Relaxed structures from a DFT study of GaMe3 adsorbed on Ge(111), with one H on each top Ge atom

They can include metastable forms and reference structures, such as a clean host or a free molecule. Learned potentials proposed many of the starting structures, and made any amorphous part.

A slab (C3GaGe54H27), relaxed in r2SCAN+rVV10 with the first 27 atoms held:
85
Lattice="11.9997 0 0 -5.9999 10.3921 0 0 0 31" pbc="T T F"
H 0 0 5
H 4 0 5
H 8 0 5
H -2 3.464 5
H 2 3.464 5
H 6 3.464 5
H -4 6.928 5
H 0 6.928 5
H 4 6.928 5
Ge 0 0 6.541
Ge 4 0 6.541
Ge 8 0 6.541
Ge -2 3.464 6.541
Ge 2 3.464 6.541
Ge 6 3.464 6.541
Ge -4 6.928 6.541
Ge 0 6.928 6.541
Ge 4 6.928 6.541
Ge 0 2.309 7.358
Ge 4 2.309 7.358
Ge 8 2.309 7.358
Ge -2 5.773 7.358
Ge 2 5.773 7.358
Ge 6 5.773 7.358
Ge -4 9.237 7.358
Ge 0 9.237 7.358
Ge 4 9.237 7.358
Ge 0.003 2.308 9.794
Ge 4.002 2.308 9.794
Ge 8.005 2.307 9.792
Ge -1.997 5.773 9.796
Ge 2.002 5.771 9.794
Ge 6.003 5.77 9.797
Ge -3.999 9.236 9.796
Ge 0.002 9.239 9.793
Ge 4 9.234 9.793
Ge 10.005 1.149 10.607
Ge 2.003 1.152 10.611
Ge 6.006 1.156 10.607
Ge 0.004 4.616 10.612
Ge 4.004 4.615 10.612
Ge 8.006 4.614 10.614
Ge -1.996 8.083 10.614
Ge 2 8.08 10.607
Ge 6.001 8.079 10.614
Ge 10.007 1.145 13.044
Ge 6.009 1.156 13.044
Ge 1.998 8.081 13.044
Ge 2.006 1.152 13.05
Ge 0.007 4.613 13.051
Ge 4.004 4.615 13.051
Ge 8.012 4.598 13.058
Ge -1.982 8.093 13.057
Ge 5.987 8.083 13.057
Ge 4.012 0.011 13.836
Ge -1.982 3.446 13.835
Ge 2.007 3.459 13.836
Ge 6.004 3.461 13.841
Ge -3.993 6.925 13.782
Ge 0.008 6.92 13.84
Ge 3.99 6.921 13.835
Ge -5.991 10.39 13.839
Ge 2.006 10.388 13.831
H -3.989 6.926 15.342
H 0.009 0 15.381
H 4.031 0.031 15.374
H -1.969 3.419 15.373
H 2.01 3.457 15.378
H 6.006 3.454 15.382
H 0.015 6.922 15.381
H 3.964 6.924 15.373
H 2.008 10.387 15.372
H 8.414 4.388 17.081
H -2.035 5.253 17.107
H 5.598 6.06 17.108
H 5.624 7.835 17.073
H -1.994 8.533 17.095
H -3.518 9.442 17.126
Ga -3.985 6.918 17.419
C 6.052 6.95 17.548
C 8.969 5.202 17.551
C -2.978 8.602 17.565
H 9.095 4.945 18.607
H 5.763 6.976 18.604
H -2.818 8.833 18.623

A slab (C3GaGe54H27), relaxed in r2SCAN+rVV10 with the first 27 atoms held:
85
Lattice="11.9997 0 0 -5.9999 10.3921 0 0 0 31" pbc="T T F"
H 0 0 5
H 4 0 5
H 8 0 5
H -2 3.464 5
H 2 3.464 5
H 6 3.464 5
H -4 6.928 5
H 0 6.928 5
H 4 6.928 5
Ge 0 0 6.541
Ge 4 0 6.541
Ge 8 0 6.541
Ge -2 3.464 6.541
Ge 2 3.464 6.541
Ge 6 3.464 6.541
Ge -4 6.928 6.541
Ge 0 6.928 6.541
Ge 4 6.928 6.541
Ge 0 2.309 7.358
Ge 4 2.309 7.358
Ge 8 2.309 7.358
Ge -2 5.773 7.358
Ge 2 5.773 7.358
Ge 6 5.773 7.358
Ge -4 9.237 7.358
Ge 0 9.237 7.358
Ge 4 9.237 7.358
Ge 0.002 2.308 9.796
Ge 4.001 2.306 9.796
Ge 8.002 2.307 9.793
Ge -1.998 5.774 9.793
Ge 2.003 5.771 9.797
Ge 6.004 5.77 9.792
Ge -4 9.234 9.793
Ge 0.002 9.236 9.794
Ge 4.002 9.236 9.794
Ge 2.002 1.149 10.614
Ge 6.004 1.151 10.61
Ge 10.003 1.152 10.61
Ge 0.002 4.618 10.614
Ge 4.006 4.616 10.613
Ge 8.006 4.616 10.609
Ge -1.998 8.083 10.609
Ge 2.004 8.081 10.61
Ge 6.002 8.077 10.609
Ge 10.005 1.15 13.049
Ge 6.007 1.151 13.049
Ge 8.01 4.617 13.047
Ge -1.999 8.083 13.047
Ge 2.004 8.08 13.049
Ge 6.003 8.073 13.046
Ge 2 1.133 13.057
Ge -0.008 4.628 13.057
Ge 4.023 4.619 13.056
Ge -1.996 3.455 13.839
Ge 2.006 3.459 13.78
Ge 6.02 3.456 13.837
Ge -3.994 6.924 13.834
Ge 0.002 6.938 13.837
Ge 4.003 6.926 13.839
Ge -1.989 10.388 13.84
Ge 2.007 10.387 13.834
Ge 5.996 10.377 13.836
H 2.011 3.459 15.339
H 6.043 3.455 15.374
H 10.003 3.452 15.381
H -3.991 6.923 15.375
H 4.006 6.928 15.381
H -0.007 6.955 15.374
H -1.982 10.385 15.381
H 2.01 10.386 15.376
H 5.988 10.355 15.374
H 1.88 0.918 16.932
H 4.249 4.614 16.933
H -0.13 4.82 16.925
H 0.255 1.541 17.279
H 4.523 2.895 17.274
H 1.219 5.913 17.285
Ga 1.999 3.449 17.419
C 1.309 1.611 17.553
C 3.936 3.771 17.553
C 0.751 4.965 17.553
H 1.407 1.269 18.588
H 4.185 4.023 18.588
H 0.399 5.047 18.586

A slab (C3GaGe54H27), relaxed in r2SCAN+rVV10 with the first 27 atoms held:
85
Lattice="11.9997 0 0 -5.9999 10.3921 0 0 0 31" pbc="T T F"
H 0 0 5
H 4 0 5
H 8 0 5
H -2 3.464 5
H 2 3.464 5
H 6 3.464 5
H -4 6.928 5
H 0 6.928 5
H 4 6.928 5
Ge 0 0 6.541
Ge 4 0 6.541
Ge 8 0 6.541
Ge -2 3.464 6.541
Ge 2 3.464 6.541
Ge 6 3.464 6.541
Ge -4 6.928 6.541
Ge 0 6.928 6.541
Ge 4 6.928 6.541
Ge 0 2.309 7.358
Ge 4 2.309 7.358
Ge 8 2.309 7.358
Ge -2 5.773 7.358
Ge 2 5.773 7.358
Ge 6 5.773 7.358
Ge -4 9.237 7.358
Ge 0 9.237 7.358
Ge 4 9.237 7.358
Ge 0.001 2.309 9.796
Ge 4.002 2.306 9.796
Ge 8.002 2.307 9.794
Ge -1.998 5.774 9.792
Ge 2.003 5.772 9.796
Ge 6.004 5.77 9.793
Ge -4 9.235 9.792
Ge 0.003 9.236 9.794
Ge 4.002 9.236 9.794
Ge 2.002 1.15 10.612
Ge 6.004 1.152 10.614
Ge 10.003 1.153 10.614
Ge 0.003 4.619 10.613
Ge 4.006 4.616 10.612
Ge 8.007 4.616 10.608
Ge -1.998 8.083 10.607
Ge 2.004 8.081 10.613
Ge 6.002 8.078 10.607
Ge 8.011 4.617 13.045
Ge -1.999 8.084 13.044
Ge 6.003 8.073 13.044
Ge 1.999 1.134 13.055
Ge 6.007 1.151 13.054
Ge 10.005 1.15 13.054
Ge -0.008 4.63 13.056
Ge 4.023 4.619 13.055
Ge 2.005 8.081 13.053
Ge -1.995 3.458 13.84
Ge 2.006 3.46 13.78
Ge 6.022 3.458 13.836
Ge -3.993 6.925 13.831
Ge 0 6.939 13.836
Ge 4.005 6.925 13.84
Ge -1.992 10.389 13.839
Ge 2.007 10.388 13.839
Ge 5.998 10.376 13.836
H 2.008 3.457 15.338
H -1.996 3.465 15.381
H 6.048 3.462 15.374
H -3.991 6.924 15.372
H 4.016 6.923 15.381
H -0.014 6.958 15.373
H -1.995 10.379 15.381
H 2.01 10.386 15.38
H 5.993 10.352 15.373
H -0.108 2.029 16.982
H 4.288 2.348 16.965
H 1.821 5.993 16.976
H 1.297 0.973 17.227
H 4.504 4.089 17.235
H 0.203 5.302 17.21
Ga 2.001 3.455 17.414
C 1.24 5.265 17.546
C 0.812 1.894 17.554
C 3.948 3.205 17.551
H 0.523 1.761 18.602
H 4.21 3.005 18.595
H 1.259 5.586 18.593
